Calculated properties

Within HISS, C$_2$N$_5$Ti$_7$ (R$\bar{3}$m) is found to have a density of states N(E) averaged over approximately E$_F$ ± 0.4 eV of 0.265 states/eV per atom.
AsBi$_3$La$_4$O$_4$Ti$_2$Zn$_2$ (Fmm2) was studied in r2SCAN, where its density of states N(E) averaged over approximately E$_F$ ± 0.4 eV equals 0.532 states/eV per atom.
A neutral copper interstitial (Cu$_{\mathrm{i}}$) in MoO$_6$Si$_2$ (C2/c) (36 atoms/cell) was studied in PBEsol, where its density of states N(E) averaged over approximately E$_F$ ± 0.4 eV equals 0.203 states/eV per atom, its DOS spin polarization near E$_F$ equals 12.25 % and its largest single-site spin moment (m$_{max}$) equals 0.201 μB.
Within r2SCAN, gallium-site cadmium (CdGa) (2-fold site) in Ga$_9$Ni$_2$Sr (P6/mmm) (1 of 18 replaced) is found to have a density of states N(E) averaged over approximately E$_F$ ± 0.4 eV of 0.315 states/eV per atom.
Within HSE06, neutral silicon on the germanium site (SiGe) (site 4 of 4) in CGeSi (P1) (48 atoms/cell) is found to have a density of states N(E) averaged over approximately E$_F$ ± 0.4 eV of 0.114 states/eV per atom.
Al$_8$Ni (I4/mmm) was studied in WC, where its density of states N(E) averaged over approximately E$_F$ ± 0.4 eV equals 0.426 states/eV per atom.
InLa$_2$Pd$_4$Si$_3$ (P$\bar{4}$m2) was studied in HSE06, where its density of states N(E) averaged over approximately E$_F$ ± 0.4 eV equals 0.445 states/eV per atom.
Within r2SCAN, As$_2$Sc$_6$Se$_3$Si (C2/m) is found to have a density of states N(E) averaged over approximately E$_F$ ± 0.4 eV of 0.333 states/eV per atom.
Within r2SCAN+SOC, molybdenum-site tungsten (WMo) in Mo$_2$NbTa (P4/mmm) (6.25% W doping) is found to have a density of states N(E) averaged over approximately E$_F$ ± 0.4 eV of 0.675 states/eV per atom.
Within PBEsol, gallium-site zinc (ZnGa) in CoGaPdTi (I$\bar{4}$m2) (1 of 8 replaced) is found to have a density of states N(E) averaged over approximately E$_F$ ± 0.4 eV of 0.513 states/eV per atom.
Within PBEsol+SOC, gallium-site mercury (HgGa) (next to 3 Pd, 2 Pt and 6 Ti) in Ga$_2$PdPtTi$_2$ (P$\bar{6}$m2) (25% Hg doping) is found to have a density of states N(E) averaged over approximately E$_F$ ± 0.4 eV of 0.643 states/eV per atom.
Within PBEsol, Ir substituting for Pt (site 2 of 2) in Ti2MnFePt2Ga2 (P-4m2) (1 in 8) is found to have a density of states N(E) averaged over approximately E$_F$ ± 0.4 eV of 0.397 states/eV per atom, a DOS spin polarization near E$_F$ of 27.10 %, a net μ$_{spin}$ per cell of 3.079 μB and a largest single-site spin moment (m$_{max}$) of 1.151 μB.
Within r2SCAN+SOC, Br$_6$KRe (R$\bar{3}$) is found to have a density of states N(E) averaged over approximately E$_F$ ± 0.4 eV of 0.443 states/eV per atom, a largest single-site spin moment (m$_{max}$) of 1.714 μB and a maximum absolute local orbital moment of 0.087 μB.
Pd substituting for Ge in Cu2GeS3 (Cm) (1 in 5) was studied in PBEsol (remark: doubtful: it relaxed to a cell whose proportions differ from the given one's by over 8%), where its density of states N(E) averaged over approximately E$_F$ ± 0.4 eV equals 0.296 states/eV per atom.
Zirconium-site tantalum (TaZr) in Ga$_5$IrZr (P4/mmm) (1 of 4 replaced) was studied in PBEsol, where its density of states N(E) averaged over approximately E$_F$ ± 0.4 eV equals 0.404 states/eV per atom.
As$_2$NbSi$_2$Zr (P4mm) was studied in r2SCAN+SOC, where its density of states N(E) averaged over approximately E$_F$ ± 0.4 eV equals 0.264 states/eV per atom.
Within PBEsol, Mn substituting for Ru in RuIr2Cu2Al4 (C2) (1 in 4) is found to have a density of states N(E) averaged over approximately E$_F$ ± 0.4 eV of 0.625 states/eV per atom, a DOS spin polarization near E$_F$ of 4.13 %, a net μ$_{spin}$ per cell of 1.846 μB and a largest single-site spin moment (m$_{max}$) of 1.185 μB.
Within HSEsol, Ca substituting for Mg in MgZr9In2 (P4/mmm) (1 in 4) is found to have a density of states N(E) averaged over approximately E$_F$ ± 0.4 eV of 0.777 states/eV per atom.
GeIn$_2$O (Fdd2) was studied in OFR2 (remark: doubtful: the average over energy may be far from the value at the Fermi level itself, and can even change the other way), where its density of states N(E) averaged over approximately E$_F$ ± 0.4 eV equals 0.143 states/eV per atom.
AlCo$_5$MoPt (Amm2) was studied in HISS, where its density of states N(E) averaged over approximately E$_F$ ± 0.4 eV equals 0.317 states/eV per atom, its DOS spin polarization near E$_F$ equals -16.79 % and its largest single-site spin moment (m$_{max}$) equals 1.926 μB.
Within PBEsol, neutral carbon on the silicon site (CSi) (site 1 of 2) in C$_3$MoSi$_2$ (P6$_3$mc) (48 atoms/cell) is found to have a density of states N(E) averaged over approximately E$_F$ ± 0.4 eV of 0.311 states/eV per atom.
Within r2SCAN-L, AuCrPt$_6$ (P4/mmm) is found to have a density of states N(E) averaged over approximately E$_F$ ± 0.4 eV of 1.104 states/eV per atom, a DOS spin polarization near E$_F$ of 26.49 % and a largest single-site spin moment (m$_{max}$) of 2.664 μB.
Within r2SCAN, AlCaOY$_2$ (P4/mmm) is found to have a density of states N(E) averaged over approximately E$_F$ ± 0.4 eV of 0.423 states/eV per atom.
Within PBEsol, platinum-site silver (AgPt) in Fe$_3$Pt (R$\bar{3}$m) (1 of 8 replaced) is found to have a density of states N(E) averaged over approximately E$_F$ ± 0.4 eV of 0.780 states/eV per atom, a DOS spin polarization near E$_F$ of -44.31 %, a net μ$_{spin}$ per cell of 68.3 μB and a largest single-site spin moment (m$_{max}$) of 2.765 μB.